DFT results

crystal, method, remark, result
cubic AlP(110) on top of cubic BAs(110), r²SCAN+rVV10, -, work of separation per unit area 1.32 J/m^2; shortest nearest-neighbour distance across the interface 2.02 angstrom; interface dipole -0.213 eV
"hexagonal MoTe2(0001) on top of cubic CdTe(111)A, lattice match 2", r²SCAN+rVV10, -, work of separation per unit area 0.301 J/m^2; shortest nearest-neighbour distance across the interface 3.45 angstrom; interface dipole -0.273 eV
R-3m Ca2PI(10-11) on P-4m2 Ga2AsP(100) [zincblende (110)], r²SCAN+rVV10, -, work of separation per unit area 0.508 J/m^2; shortest nearest-neighbour distance across the interface 2.32 angstrom; interface dipole -1.22 eV
cubic Ag(110) on top of tetragonal CaCrO4(100), r²SCAN+rVV10, this method failed a lab check: work of separation, work of separation per unit area 0.663 J/m^2
monoclinic TaAs2(20-1) on top of cubic LaMg(110), r²SCAN+rVV10, -, work of separation per unit area 2.66 J/m^2; shortest nearest-neighbour distance across the interface 2.60 angstrom; ΔΦ (TaAs2 relative to LaMg) 2.09 eV
hexagonal WS2(0001) on top of cubic ZnS(110), r²SCAN+rVV10, -, work of separation per unit area 0.260 J/m^2; shortest nearest-neighbour distance across the interface 3.38 angstrom; interface dipole -0.0654 eV
cubic TaC(100) on top of rhombohedral GeSb2Te4(0001), r²SCAN+rVV10, this method failed a lab check: work of separation, work of separation per unit area 0.647 J/m^2
Fm-3m Ag(111) on Fdd2 Au2O3(010), r²SCAN+rVV10, this method failed a lab check: work of separation, work of separation per unit area 2.36 J/m^2
BaO-terminated BaZrO3(001) with an Ir(001) overlayer, r²SCAN+rVV10, this method failed a lab check: a work of adhesion's change between two substrates, interface separation energy 1.31 J/m^2; metal–substrate work of adhesion Wa (not exceeding 2σ_metal) 1.31 J/m^2; contact angle 129 deg
trigonal Te(10-10) on top of tetragonal Th2N2Te(103), r²SCAN+rVV10, -, work of separation per unit area 0.513 J/m^2; shortest nearest-neighbour distance across the interface 2.42 angstrom; interface dipole 0.438 eV
orthorhombic DyCl3(001) on top of orthorhombic Ta3N5(023), r²SCAN+rVV10, -, work of separation per unit area 0.583 J/m^2; shortest nearest-neighbour distance across the interface 2.36 angstrom; interface dipole 0.810 eV
P42/mnm MnO2(101) on P4bm Ba2TiSi2O8(100), r²SCAN+rVV10, -, work of separation per unit area 1.09 J/m^2; shortest nearest-neighbour distance across the interface 1.90 angstrom; interface dipole 1.95 eV